Simulation summary

GaSi₂₂O₄₄(AsO₄) (C2, monoclinic) / r2SCAN / calculated Eg (with SOC) 4.34 eV